DFT results

Formula	Method	Remark	E_segr vs the same defect in bulk RhAl (<0 = bound) [eV]
vacancy-mediated diffusion of substitutional S paired with a vacancy on the Rh sublattice along the Σ3 (112)[1-10] symmetric tilt boundary of CsCl-type RhAl	RPBE	not checked against measurements	-1.53